Computed values

With r²SCAN, we obtain for the (100) face of Ca2Pd2Ga [C2/c] (9.5 Å thick) a mean distance to the closest neighbouring atom of 2.680 Å, a slab thickness between the outermost nuclei of 7.923 Å and a minimum distance between any two atoms of 2.488 Å.

With GGA-PBEsol, we obtain for the (100) face of BaVNiP2 [I-4m2] (3.9 Å thick) a mean distance to the closest neighbouring atom of 2.389 Å, a slab thickness between the outermost nuclei of 4.476 Å and a minimum distance between any two atoms of 2.176 Å.

Calculations on the (110) face of MgYAu2 [P4/mmm] (4.8 Å thick) with r²SCAN yield a mean distance to the closest neighbouring atom of 2.836 Å, a slab thickness between the outermost nuclei of 2.593 Å and a minimum distance between any two atoms of 2.793 Å.

Calculations on the (101) surface of ThCr2Si2-type BaRu2As2 [I4/mmm] (3.9 Å film) with r²SCAN yield a mean distance to the closest neighbouring atom of 2.586 Å, a slab thickness between the outermost nuclei of 2.831 Å and a minimum distance between any two atoms of 2.344 Å.

With r²SCAN, we obtain for the (11-20) face of Hf2InC [R3m] (9.8 Å thick) a mean distance to the closest neighbouring atom of 2.400 Å, a slab thickness between the outermost nuclei of 8.182 Å and a minimum distance between any two atoms of 2.105 Å.

Calculations on the (110) surface of YZrN2 [P4/mmm] (7.0 Å film) with r²SCAN yield a mean distance to the closest neighbouring atom of 2.291 Å, a slab thickness between the outermost nuclei of 4.830 Å and a minimum distance between any two atoms of 2.153 Å.

With r²SCAN, we obtain for the (110) face of Hf5In3 [P4/mmm] (8.7 Å thick) a mean distance to the closest neighbouring atom of 3.034 Å, a slab thickness between the outermost nuclei of 6.838 Å and a minimum distance between any two atoms of 2.995 Å.

Calculations on the (001) face of BaAgSbSe3 [P2_1/m] (9.0 Å thick) with GGA-PBEsol yield a mean distance to the closest neighbouring atom of 2.765 Å, a slab thickness between the outermost nuclei of 6.747 Å and a minimum distance between any two atoms of 2.577 Å.

With r²SCAN, we obtain for the (100) face of SrIn8 [I4/mmm] (9.8 Å thick) a mean distance to the closest neighbouring atom of 3.065 Å and a minimum distance between any two atoms of 2.930 Å.

Calculations on the (101) surface of Mg4NbRh5 [P4/mmm] (12.2 Å film) with r²SCAN yield a mean distance to the closest neighbouring atom of 2.612 Å, a slab thickness between the outermost nuclei of 11.37 Å and a minimum distance between any two atoms of 2.447 Å.

Calculations on the (110) surface of Co2ZnSi [Fm-3m] (7.9 Å film) with r²SCAN yield a mean distance to the closest neighbouring atom of 2.364 Å, a slab thickness between the outermost nuclei of 6.646 Å and a minimum distance between any two atoms of 2.321 Å.

With GGA-PBEsol, we obtain for the (010) face of Mn2Co3Si [Cmmm] (11.9 Å thick) a mean distance to the closest neighbouring atom of 2.360 Å, a slab thickness between the outermost nuclei of 10.11 Å and a minimum distance between any two atoms of 2.294 Å.

With GGA-PBEsol, we obtain for the (100) face of ordered Zr0.5Ti0.5Si [Pmn2_1] (5.6 Å thick) a mean distance to the closest neighbouring atom of 2.487 Å, a slab thickness between the outermost nuclei of 3.886 Å and a minimum distance between any two atoms of 2.384 Å.

Calculations on the (100) face of UBiTe [P4/nmm] (6.5 Å thick) with GGA-PBEsol yield a mean distance to the closest neighbouring atom of 3.086 Å, a slab thickness between the outermost nuclei of 4.728 Å and a minimum distance between any two atoms of 2.966 Å.

With GGA-PBEsol, we obtain for the (001) face of VPt5Ni6 [Immm] (5.6 Å thick) a mean distance to the closest neighbouring atom of 2.501 Å, a slab thickness between the outermost nuclei of 3.743 Å and a minimum distance between any two atoms of 2.456 Å.

With r²SCAN, we obtain for the (100) face of Mg4Pt2Ga3 [C2/m] (13.6 Å thick) a mean distance to the closest neighbouring atom of 2.632 Å, a slab thickness between the outermost nuclei of 12.23 Å and a minimum distance between any two atoms of 2.560 Å.

Calculations on the (10-11) face of Ta3C2 [R-3c] (6.7 Å thick) with r²SCAN yield a mean distance to the closest neighbouring atom of 2.108 Å, a slab thickness between the outermost nuclei of 5.627 Å and a minimum distance between any two atoms of 2.033 Å.

With HSE, we obtain for the (11-20) face of Sr3Bi2 [P-3m1] (14.1 Å thick) a mean distance to the closest neighbouring atom of 3.351 Å, a slab thickness between the outermost nuclei of 11.54 Å and a minimum distance between any two atoms of 3.277 Å.

With r²SCAN+D3(BJ), we obtain for a freestanding sheet of Zr2TaS6 [C2/m] (thickness of 2 layers) a mean distance to the closest neighbouring atom of 2.503 Å, a geometric thickness (center to center of the outermost atoms) of 8.893 Å and a mean interlayer distance of 5.891 Å.

Calculations on the (110) face of MgFeIr2 [Fm-3m] (4.3 Å thick) with GGA-PBEsol yield a mean distance to the closest neighbouring atom of 2.517 Å, a slab thickness between the outermost nuclei of 3.206 Å and a minimum distance between any two atoms of 2.445 Å.

With GGA-PBEsol, we obtain for the (101) face of CrCo5Ga4 [P4/mmm] (8.3 Å thick) a mean distance to the closest neighbouring atom of 2.383 Å, a slab thickness between the outermost nuclei of 7.622 Å and a minimum distance between any two atoms of 2.239 Å.

Calculations on the (110) face of SrReF6 [Fm-3m] (9.2 Å thick) with HSE yield a mean distance to the closest neighbouring atom of 2.002 Å, a slab thickness between the outermost nuclei of 8.877 Å and a minimum distance between any two atoms of 1.892 Å.

Calculations on the (001) surface of Ag8In [I4/mmm] (6.2 Å film) with r²SCAN yield a mean distance to the closest neighbouring atom of 2.882 Å, a slab thickness between the outermost nuclei of 4.385 Å and a minimum distance between any two atoms of 2.867 Å.

Calculations on the (110) face of elpasolite-type Cs2NaAlF6 (6.1 Å thick) with HSE yield a mean distance to the closest neighbouring atom of 2.059 Å, a slab thickness between the outermost nuclei of 5.114 Å and a minimum distance between any two atoms of 1.767 Å.